Simulation summary

Within r2SCAN meta-GGA, an O atom (bonded to 2 Ga and 1 Zn; 3.50 Å from the defect) at an O vacancy with one H 3.5 Å away (charge -1; as H on metal; the missing O was bonded to 2 Ga and 1 Zn; the metals nearest to the vacant site are Ga at 1.3 Å, Ga at 1.8 Å, Zn at 2.1 Å, Ga at 3.2 Å and Ga at 3.5 Å) in amorphous ternary oxide containing gallium and zinc in a mole ratio of 2 to 1 (remark: not checked against measurements; a learned potential made the glass; metals trap two of the electrons; without the cell's charged background, about 0.2 eV higher per unit of positive charge; with the core hole its sign may differ) is found to have an initial-state O 1s core-level binding energy shift relative to the O average in the defect-free film of -0.33 eV and an O 1s BE shift (initial state only, same atom, defective minus pristine) of -0.12 eV.
Within r2SCAN meta-GGA, an O atom (bonded to 3 In; 2.87 Å from the defect) at interstitial H (charge +1; as a hydroxyl; nearest metals In at 2.6 Å, In at 2.6 Å, In at 2.6 Å, In at 2.8 Å and In at 3.2 Å) in amorphous ternary oxide containing indium and gallium in a mole ratio of 3 to 1 (remark: not checked against measurements; a learned potential made the glass; includes a lasting rearrangement of the glass; without the cell's charged background, about 0.2 eV higher per unit of positive charge; with the core hole its sign may differ) is found to have an initial-state O 1s core-level binding energy shift relative to the O average in the defect-free film of -0.35 eV and an O 1s BE shift (initial state only, same atom, defective minus pristine) of 0.10 eV.
Within r2SCAN meta-GGA, an O atom (bonded to 1 In and 3 Zn; 3.74 Å from the defect) at an O vacancy with one H 3.7 Å away (charge -1; as H on metal; the missing O was bonded to 1 In, 1 Ga and 2 Zn; the metals nearest to the vacant site are Zn at 1.6 Å, In at 2.0 Å, In at 2.2 Å, Zn at 2.3 Å and Ga at 3.0 Å) in amorphous In-Ga-Zn oxide (In:Ga:Zn = 4:2:3) (remark: not checked against measurements; a learned potential made the glass; it may ionize in a larger cell; metals trap two of the electrons, and in HSE06 such forms are almost never as stable as charge +1; without the cell's charged background, about 0.2 eV higher per unit of positive charge; with the core hole its sign may differ) is found to have an initial-state O 1s core-level binding energy shift relative to the O average in the defect-free film of -0.42 eV and an O 1s BE shift (initial state only, same atom, defective minus pristine) of -0.02 eV.
Within r2SCAN meta-GGA, an O atom (bonded to 4 Ga; 2.57 Å from the defect) at interstitial H (charge -1; as H on metal; nearest metals Ga at 1.6 Å, Ga at 2.8 Å, Ga at 2.9 Å, Ga at 3.0 Å and Ga at 3.2 Å) in Ga2O3 with an amorphous structure (remark: not checked against measurements; a learned potential made the glass; usually not the lowest form at this charge; without the cell's charged background, about 0.2 eV higher per unit of positive charge; with the core hole its sign may differ) is found to have an initial-state O 1s core-level binding energy shift relative to the O average in the defect-free film of 0.23 eV and an O 1s BE shift (initial state only, same atom, defective minus pristine) of -0.38 eV.
An O atom (neighbours Zn at 1.88 Å (which has 4 O), Zn at 2.01 Å (4 O), In at 2.17 Å (4 O), In at 2.38 Å (4 O); 2.62 Å from the defect) at an O vacancy holding one H (charge -1; as H on metal; the missing O was bonded to 1 In, 1 Ga and 2 Zn; nearest metals Ga at 1.9 Å, Zn at 2.1 Å, In at 2.4 Å, Zn at 2.6 Å and In at 3.3 Å) in amorphous oxide with a metal composition of In:Ga:Zn = 1:1:4 was studied in r2SCAN meta-GGA (remark: not checked against measurements; a learned potential made the glass; it may ionize in a larger cell; metals trap two of the electrons, and in HSE06 such forms are almost never as stable as charge +1; without the cell's charged background, about 0.2 eV higher per unit of positive charge; with the core hole its sign may differ), where its initial-state O 1s core-level binding energy shift relative to the O average in the defect-free film equals 0.02 eV and its O 1s BE shift (initial state only, same atom, defective minus pristine) equals -0.78 eV.
Within r2SCAN meta-GGA, an O atom (bonded to 2 In and 2 Zn; 3.66 Å from the defect) at an O vacancy (charge +2; the missing O was bonded to 1 In and 3 Zn; nearest metals Zn at 2.2 Å, In at 2.3 Å, Zn at 2.3 Å, Zn at 2.5 Å and Zn at 3.3 Å) in amorphous ternary oxide containing indium and zinc in a mole ratio of 1 to 5 (remark: not checked against measurements; a learned potential made the glass; without the cell's charged background, about 0.2 eV higher per unit of positive charge; with the core hole its sign may differ) is found to have an initial-state O 1s core-level binding energy shift relative to the O average in the defect-free film of -0.16 eV and an O 1s BE shift (initial state only, same atom, defective minus pristine) of 0.20 eV.
Within r2SCAN meta-GGA, an O atom (bonded to 3 Ga; 3.60 Å from the defect) at an O vacancy holding two H (charge +2; as one H on metal and a hydroxyl; the missing O was bonded to 1 In and 2 Ga; nearest metals Ga at 1.8 Å, Ga at 1.9 Å, In at 2.3 Å, Ga at 3.1 Å and Ga at 3.3 Å) in amorphous ternary oxide containing indium and gallium in a mole ratio of 1 to 5 (remark: not checked against measurements; a learned potential made the glass; without the cell's charged background, about 0.2 eV higher per unit of positive charge; with the core hole its sign may differ) is found to have an initial-state O 1s core-level binding energy shift relative to the O average in the defect-free film of 0.32 eV and an O 1s BE shift (initial state only, same atom, defective minus pristine) of 0.44 eV.
Within r2SCAN meta-GGA, an O atom (bonded to 4 In; 3.23 Å from the defect) at an O vacancy (charge +2; the missing O was bonded to 3 In and 1 Ga; nearest metals Ga at 2.0 Å, In at 2.3 Å, In at 2.4 Å, In at 2.9 Å and In at 3.5 Å) in amorphous oxide with a metal composition of In:Ga:Zn = 10:1:1 (remark: not checked against measurements; a learned potential made the glass; includes a lasting rearrangement of the glass; without the cell's charged background, about 0.2 eV higher per unit of positive charge; with the core hole its sign may differ) is found to have an initial-state O 1s core-level binding energy shift relative to the O average in the defect-free film of 0.23 eV and an O 1s BE shift (initial state only, same atom, defective minus pristine) of -0.08 eV.
Within r2SCAN meta-GGA, an O atom (bonded to 4 In; 3.84 Å from the defect) at interstitial H (charge -1; as H on metal; nearest metals In at 1.9 Å, In at 2.0 Å, In at 2.8 Å, In at 3.3 Å and In at 3.6 Å) in In2O3 with an amorphous structure (remark: not checked against measurements; a learned potential made the glass; usually not the lowest form at this charge; without the cell's charged background, about 0.2 eV higher per unit of positive charge; with the core hole its sign may differ) is found to have an initial-state O 1s core-level binding energy shift relative to the O average in the defect-free film of -0.12 eV and an O 1s BE shift (initial state only, same atom, defective minus pristine) of -0.06 eV.
Within r2SCAN meta-GGA, an O atom (bonded to 1 In and 2 Zn; 3.42 Å from the defect) at interstitial H (charge -1; as a hydroxyl; nearest metals In at 2.4 Å, In at 2.6 Å, Zn at 2.6 Å, Zn at 2.8 Å and Ga at 2.9 Å) in amorphous InGaZnO4 (cooled at 270 K/ps) (remark: not checked against measurements; a learned potential made the glass; it may ionize in a larger cell; metals trap two of the electrons, and in HSE06 such forms are almost never as stable as charge +1; includes a lasting rearrangement of the glass; without the cell's charged background, about 0.2 eV higher per unit of positive charge; with the core hole its sign may differ) is found to have an initial-state O 1s core-level binding energy shift relative to the O average in the defect-free film of -0.53 eV and an O 1s BE shift (initial state only, same atom, defective minus pristine) of 0.01 eV.
An O atom (bonded to 1 Ga and 3 Zn; 2.94 Å from the defect) at an O vacancy (charge 0; the missing O was bonded to 1 In, 1 Ga and 2 Zn; nearest metals Zn at 1.8 Å, In at 1.9 Å, Zn at 1.9 Å, Ga at 2.5 Å and Zn at 3.4 Å) in amorphous oxide with a metal composition of In:Ga:Zn = 1:1:2 was studied in r2SCAN meta-GGA (remark: not checked against measurements; a learned potential made the glass; with the core hole its sign may differ), where its initial-state O 1s core-level binding energy shift relative to the O average in the defect-free film equals 0.45 eV and its O 1s BE shift (initial state only, same atom, defective minus pristine) equals 0.05 eV.
An O atom (bonded to 2 In and 1 Ga; 3.08 Å from the defect) at an O vacancy holding one H (charge +1; as H on metal; the missing O was bonded to 1 In and 2 Ga; nearest metals Ga at 1.7 Å, In at 2.2 Å, Ga at 2.4 Å, In at 3.2 Å and Ga at 3.6 Å) in amorphous In-Ga oxide (In:Ga = 1:2) was studied in r2SCAN meta-GGA (remark: not checked against measurements; a learned potential made the glass; without the cell's charged background, about 0.2 eV higher per unit of positive charge; with the core hole its sign may differ), where its initial-state O 1s core-level binding energy shift relative to the O average in the defect-free film equals -0.29 eV and its O 1s BE shift (initial state only, same atom, defective minus pristine) equals -0.03 eV.